DFT results

Ru$_2$CuAl$_6$ (space group C2/m, monoclinic), (100) surface, 8.4 Å film by DFT-r2SCAN → mean distance to the nearest neighbour 2.552 Å, distance between the film's outermost nuclei 6.966 Å, shortest distance between two atoms 2.486 Å
SnGeSiO6 (space group P312), (11-20) surface, 9.6 Å film by DFT-HSE06 → mean distance to the nearest neighbour 1.796 Å, distance between the film's outermost nuclei 8.935 Å, shortest distance between two atoms 1.663 Å